hydroxylated α-cristobalite SiO2(101) with 4.9 single silanols per nm², reaction O-AlMe(OiPr)* + O3 → O-Al(OiPr)(OOOMe)* (oxidant's insertion; following O-H* + AlMe2(OiPr) → O-AlMe(OiPr)* + CH4; the grafted Al is bonded to one O and one OH of the surface), surface cell area 1.63 nm² by r2SCAN+rVV10 (remark: not checked against measurements) -> adsorption energy of the reactant before it reacts (negative values mean binding) -0.32 eV, product energy referenced to the separated reactants -3.50 eV
bare Si(100), with buckled dimers (p(2×2)), reaction SiMe3Cl → SiMe3* + Cl* (dissociative adsorption), surface cell area 1.18 nm² by HSE06-D3(BJ)//r2SCAN+rVV10 (remark: not checked against measurements) -> adsorption energy of the reactant before it reacts (negative values mean binding) -0.83 eV, product energy referenced to the separated reactants -2.44 eV, product energy referenced to the separated reactants, at the energetically preferred site found -2.53 eV